## cubic CrInF₄ [#215]
GGA-PBE results
E_form: -2.04 eV atom⁻¹

## trigonal ZnMgO₂ [#156], P3m1 order with 38% unlike pairs
SevenNet-0 (machine-learned potential) results
volume per atom: 12.3 Å³ per atom

## orthorhombic Ni₂Pt₃CoFe₂ [#25]
GGA-PBEsol results
longest Pt–neighbour distance in the first coordination sphere: 2.644 Å

## cubic Sn₃SiC₄ [#215], +0.8% biaxial strain in the (001) plane
SevenNet-l3i5 (machine-learned potential) results
volume per atom: 14.8 Å³ per atom

## trigonal Si₆GeSn₅ [#156], -3% biaxial strain in the (0001) plane
GGA-PBEsol results
total energy per atom referenced to zero strain: 23.09 meV atom⁻¹
average in-plane stress (tensile positive): -4.763 GPa

## trigonal Ga₄N₃As [#156]
GFN1-xTB (tight binding) results
volume per atom: 15.7 Å³ per atom

## PbTi2ZrS6 [P4/mmm]
SevenNet-0 (machine-learned potential) results
remark: doubtful: it relaxed to a cell whose proportions differ from the given one's by over 8%
B0: 85 GPa

## CaPbF4 [R-3m], -1% biaxial strain in the (0001) plane
GGA-PBEsol results
lattice strain perpendicular to the (0001) planes: 1.079 %